Calculated properties

PBEsol run on CsCl-type AlPd, biaxially strained by -0.5% in the (110) plane (remark: without LO-TO splitting) finished: maximum zone-center phonon frequency (no LO-TO splitting) = 250 cm^-1
PBE run on GaMg₂Pt [F4̄3m] finished: V/N = 16.6 Å³/atom
AM05 run on NaTl-type CdLi finished: density of electronic states g(E) within roughly 0.2 eV on either side of the Fermi level = 0.326 states/eV per atom, ⟨vF⟩ = 10.41 10⁵ m/s, modulus of rigidity (Hill average) = 18.20 GPa, VRH Young's modulus = 47.53 GPa, C11 = 47.58 GPa, C12 = 37.32 GPa
PBEsol run on Co₃Ge₂NiSi₂ [Pm] finished: ΔHf = -0.47 eV atom⁻¹
PBE+U run on Rb4MgNi3F12 [Cmmm] finished: ΔHf = -2.86 eV atom⁻¹
r²SCAN run on Cl₂Li₅N [R3̄m], at a pressure of 6 GPa finished: computed smallest direct gap = 3.187 eV
r²SCAN run on Ba₂O₉SrTi₃ [Pm], biaxially strained by +2.4% in the (001) plane finished: strain-induced change in total energy = 8.140 meV/atom, mean in-plane normal stress in the tension-positive convention = 4.637 GPa
PBE run on NbSiC2 [P63mc] (remark: doubtful: it includes the strain energy of another functional's geometry) finished: ΔHf = 0.11 eV atom⁻¹
optB86b-vdW run on Ir₃La₇ [P6₃mc] finished: density of electronic states g(E) within roughly 0.4 eV on either side of the Fermi level = 1.109 states/eV per atom
r2SCAN+D3(BJ) run on Bi₃SSbTe₅ [P1], shear strain of +0.75% between the [010] and [100] directions finished: strain-induced change in total energy = 0.143 meV/atom, tangential stress = 0.189 GPa
GFN1-xTB (tight binding) run on TiO2 [P6222], -2% biaxial strain in the (10-10) plane finished: conduction-band effective mass = 1.97 m0; vs observed: unstrained TiO2 (anatase, I41/amd): electron mass 1 m_e (single crystal)
PBE run on IrO₃Ti [R3] finished: V/N = 11.0 Å³/atom
PET-OMAD-S (machine-learned potential) run on Al6N3PAs2 [Cm], -3% uniaxial strain along [001] finished: strain-induced change in total energy = 5.558 meV/atom, uniaxial stress (tension positive) = -3.804 GPa
HSE06 run on MgTiSe3 [Cm] finished: computed Eg = 0.48 eV
PBE+D3(BJ) run on Janus SnSSe [P3m1] finished: V/N = 24.0 Å³/atom
revPBE run on IrCo [R-3m] finished: computed Eg = 0.00 eV
r²SCAN run on AlIn₅P₆ [P4̄m2] (remark: doubtful: it includes the strain energy of another functional's geometry) finished: ΔHf = -0.42 eV atom⁻¹
MACE-MPA-0 (machine-learned potential) run on ScInGa2Al2N6 [Cm], +0.5% biaxial strain in the (100) plane finished: strain-induced change in total energy = 0.502 meV/atom, mean in-plane normal stress in the tension-positive convention = 1.285 GPa
GW (G₀W₀@LDA) run on cubic perovskite BaO₃Zr, biaxially strained by +1% in the (110) plane finished: computed Eg = 4.72 eV; vs observed: unstrained BaO3Zr (cubic perovskite, Pm-3m): band gap 5.3 eV
revTPSS run on CFeO₂Sr [P4/mmm] finished: density of electronic states g(E) within roughly 0.2 eV on either side of the Fermi level = 0.322 states/eV per atom, electron spin polarization in an energy window around EF = 5.04 %, highest spin moment of any atom = 2.165 Bohr magnetons
PET-MAD-S 1.6 (machine-learned potential) run on Ge₃Se₄Sn [C2/m] (remark: without LO-TO splitting) finished: maximum zone-center phonon frequency (no LO-TO splitting) = 173 cm^-1
HSE06@PBE run on CaO₂Zn [P4̄m2] finished: computed Eg = 3.35 eV
PBE+D3(BJ) run on Mo₂Se₃Te [P3m1], uniaxial strain ∥ [112̄0]: +0.5% finished: a-axis length = 3.333 angstrom, length of lattice vector c = 12.95 angstrom, mass density = 7.393 g/cm³, mean nearest-neighbour distance = 2.561 angstrom, shortest Se nearest-neighbour distance = 2.527 angstrom, distance from selenium to the furthest atom in its first coordination sphere = 2.543 angstrom
PBE run on HfWS5 [I4mm], at 3 GPa finished: a-axis length = 6.511 angstrom, length of lattice vector c = 10.85 angstrom, mass density = 3.774 g/cm³, mean nearest-neighbour distance = 2.263 angstrom, shortest S nearest-neighbour distance = 2.178 angstrom, distance from sulfur to the furthest atom in its first coordination sphere = 2.407 angstrom
rVV10 run on S₂SnZn [Pm] (remark: without LO-TO splitting) finished: maximum zone-center phonon frequency (no LO-TO splitting) = 299 cm^-1
PBE0 run on HfSi3O8 [C2/m] finished: computed Eg = 5.99 eV
PBEsol run on O₆Pb₂TiZr [P4/mmm] finished: directionally averaged hole effective mass (harmonic mean) = 0.424 m0
PBEsol run on CoIn₃ [P6₃/mmc] finished: mass density = 7.283 g/cm³, mean nearest-neighbour distance = 2.566 angstrom, a-axis length = 8.602 angstrom, length of lattice vector c = 2.871 angstrom, average distance from the Co site to its 8 nearest neighbors = 2.642 angstrom
LDA run on LaYSc2O6 [P-3m1], +1% biaxial strain in the (10-10) plane finished: directionally averaged hole effective mass (harmonic mean) = 1.500 m0
PET-OMat-S (machine-learned potential) run on cubic BaSnO3 [Pm-3m], -0.75% uniaxial strain along [110] finished: lowest optical-branch frequency at the BZ center (negative for an imaginary mode) = 117.1 cm^-1
PBEsol run on BiPb₂ [P6₃/mmc] (remark: doubtful) finished: density of electronic states g(E) within roughly 0.2 eV on either side of the Fermi level = 0.545 states/eV per atom
r²SCAN run on AgCoO₄Si [C222₁] finished: highest spin moment of any atom = 3.000 Bohr magnetons